Simulation summary

nickel monoaluminide (NiAl) (space group #221), bound Ar–vacancy pair, with the vacancy on the Ni site,, Ar next to 8 Al and 6 Ni; DFT-r2SCAN (remark: not checked against measurements; the small cell strains the interstitial, raising its energy); vacancy trapping energy of interstitial argon neglecting zero-point energy (positive when trapping is favorable) 4.35 eV; ZPE-corrected binding energy of interstitial argon to the vacancy (positive for attraction) 4.37 eV
scandium trialuminide (Al$_{3}$Sc) (space group #221), bound Ar–vacancy pair, with the vacancy on the Sc site,, Ar next to 12 Al; RPBE on rescaled r2SCAN geometries (remark: not checked against measurements; the small cell strains the interstitial, raising its energy); vacancy trapping energy of interstitial argon neglecting zero-point energy (positive when trapping is favorable) 3.72 eV; zero-point-corrected vacancy binding energy E$_{bind}$ of interstitial Ar (ZPE from r2SCAN, positive when binding is favorable) 3.71 eV